Simulation summary

Formula & Symmetry & Theory & Remark & Result \\
\hline
ScTlGeI₆ & P312 & r²SCAN & doubtful & CBM effective mass 2.39 m0 \\
ZrIrAl & P6₃/mmc & r²SCAN & - & E_f -0.79 eV per atom \\
gold(I) iodide & C2/m & DD-RSH-CAM & - & calculated direct band gap 3.001 eV \\
LaTiGaGe₂ & I-4m2 & PET-OMat-S (machine-learned potential) & - & bulk elastic modulus 76 GPa \\